Q: What does PET-MAD-S 1.6+D3(BJ) (machine-learned potential) give for ordered Mg₀.₂₅Zn₀.₇₅O (#221)?
A: The energy of mixing from MgO and ZnO in the Fm-3m structure is -5.321 meV/atom.